DFT results

The reaction [C6H5N]H* + Hf(NMe2)4 → [C6H5N]Hf(NMe2)3* + HNMe2 (Hf(NMe2)4 = tetrakis(dimethylamido)hafnium) at a full inhibitor layer of aniline (bound by aniline → C6H6N* + H*; 1.7 per nm²) on bare a-HfO2 (surface cell area 1.19 nm²) was studied in optB88-vdW//r2SCAN+rVV10 (remark: not checked against measurements; one patch of a glass that a learned potential made), where its transition-state energy referenced to the reactants at infinite separation equals 0.16 eV, its reaction barrier from the adsorbed state equals 2.01 eV, its ΔE_rxn (separated reactants → adsorbed products) equals -0.73 eV and its E(separated products) − E(separated reactants) equals -0.43 eV.
The reaction Hf(NMe2)4 → C8H23HfN4* + H* (by C-H scission; Hf(NMe2)4 = tetrakis(dimethylamido)hafnium) at a full inhibitor layer of isopropanol (bound by iPrOH → C3H7O* + ½ H2; 3.4 per nm²) on bare Cu(111) surface (surface cell area 1.48 nm²) was studied in r2SCAN+rVV10 (remark: not checked against measurements), where its transition-state energy referenced to the reactants at infinite separation equals 0.58 eV, its reaction barrier from the adsorbed state equals 1.23 eV and its ΔE_rxn (separated reactants → adsorbed products) equals 0.32 eV.
The reaction O-H* + RuO4 → O-RuO3(OH)* at a full inhibitor layer of (dimethylamino)dimethyl(octyl)silane (bound by SiMe2(nOct)(NMe2) + H* → SiC10H23* + C2H7N; 2.8 per nm²) on OH-terminated amorphous SiO2 (4.1 OH nm⁻²) (surface cell area 1.45 nm²) was studied in rev-vdW-DF2//r2SCAN+rVV10 (remark: not checked against measurements; an unconfirmed saddle; one patch of a glass that a learned potential made; the slab has a lower form), where its transition-state energy referenced to the reactants at infinite separation equals 1.50 eV, its reaction barrier from the adsorbed state equals 1.98 eV and its inhibitor-induced shift in transition-state energy (inhibited minus uninhibited surface, each at its best site) equals 0.79 eV.
Within rev-vdW-DF2//r2SCAN+rVV10, the reaction [C6H5N]H* + Mo(NMe2)4 → [C6H5N]Mo(NMe2)3* + HNMe2 (Mo(NMe2)4 = tetrakis(dimethylamido)molybdenum) at a full inhibitor layer of aniline (bound by aniline → C6H6N* + ½ H2; 2.7 per nm²) on bare W(110) surface (surface cell area 1.48 nm²) (remark: not checked against measurements) is found to have a transition-state energy referenced to the reactants at infinite separation of 0.75 eV, a reaction barrier from the adsorbed state of 1.46 eV, a ΔE_rxn (separated reactants → adsorbed products) of -0.75 eV and an E(separated products) − E(separated reactants) of -0.38 eV.
The reaction HfCp2Me2 → Hf(C5H5)Me2* + C5H5* (HfCp2Me2 = bis(cyclopentadienyl)dimethylhafnium) at a full inhibitor layer of bis(dimethylamino)dimethylsilane (bound by SiMe2(NMe2)2 → SiC6H17N2* + ½ H2; 1.9 per nm²), less one molecule per cell, on bare Ru(0001) surface (surface cell area 1.57 nm²) was studied in rev-vdW-DF2//r2SCAN+rVV10 (remark: not checked against measurements; an unconfirmed saddle), where its transition-state energy referenced to the reactants at infinite separation equals -0.21 eV and its reaction barrier from the adsorbed state equals 1.03 eV.
Within optB88-vdW//r2SCAN+rVV10, the reaction Ru(EtCp)2 → C14H17Ru* + H* (by C-H scission, on the surface's metal atoms; Ru(EtCp)2 = bis(ethylcyclopentadienyl)ruthenium) at a full inhibitor layer of (dimethylamino)dimethyl(octyl)silane (bound by SiMe2(nOct)(NMe2) → SiC12H28N* + ½ H2; 1.1 per nm²), less one molecule per cell, on pristine TiN(100) (surface cell area 1.78 nm²) (remark: not checked against measurements; its electronic state is in doubt) is found to have a transition-state energy referenced to the reactants at infinite separation of 0.18 eV, a reaction barrier from the adsorbed state of 1.59 eV and an inhibitor-induced shift in transition-state energy (inhibited minus uninhibited surface, each at its best site) of -0.03 eV.